[r2SCAN] hexagonal NaCuMnSe2 (P6_3mc): largest site-resolved magnetic moment = 4.13 Bohr magnetons, magnetization = 0.00 T, magnetic energy difference ΔE = E_other − E_FM (lowest-energy other order) = -93 meV per magnetic atom
[r2SCAN+U] tetragonal Ac2NiAlO6 (I4/mmm): largest site-resolved magnetic moment = 1.09 Bohr magnetons, magnetization = 0.10 T, magnetic energy difference ΔE = E_other − E_FM (lowest-energy other order) = 12 meV per magnetic atom
[r2SCAN+U] monoclinic Mn3Cl8 (C2/m): largest site-resolved magnetic moment = 4.38 Bohr magnetons, magnetization = 0.00 T, magnetic energy difference ΔE = E_other − E_FM (lowest-energy other order) = -4 meV per magnetic atom
[r2SCAN] tetragonal K2Sr2CuO2F4 (I4/mmm): largest site-resolved magnetic moment = 0.50 Bohr magnetons, magnetization = 0.00 T, magnetic energy difference ΔE = E_other − E_FM (lowest-energy other order) = -76 meV per magnetic atom